1. monoclinic Ba2SrLaS4 (P2/m, No. 10): r²SCAN+rVV10 resistivity times mean free path along worst axis 37.5 ×10⁻¹⁶ Ω m²
2. monoclinic Rb5GaI6 (C2/m, No. 12): r²SCAN+rVV10 energy above hull 49 meV/atom, cohesive energy 2.78 eV/atom, density 3.77 g/cm³, formation energy with spin-orbit coupling -1.442 eV/atom